DFT results

amorphous AlF3, reaction Al* + F* + C2H6(g) → Al(C2H5)* + HF(g) at a top Al atom (originally bonded to 5 F), 1.39 nm² cell
functional: RPBE//r2SCAN+rVV10
remark: not checked against measurements; one site of one small amorphous model
ligand uptake energy (negative = exothermic): 1.96 eV

inward diffusion of O at the Al/Ir-terminated IrAl(110) surface, 2.0 O atoms/nm², from its most stable site on the surface to that up to 2.15 Å deep
functional: r2SCAN+rVV10 + harmonic transition-state theory on rescaled rev-vdW-DF2 geometries and vibrations
remark: not checked against measurements
log₁₀ rate constant (s⁻¹) at 200 °C: -28.5
log₁₀ rate constant (s⁻¹) at 300 °C: -21.2
log₁₀ rate constant (s⁻¹) at 400 °C: -16.1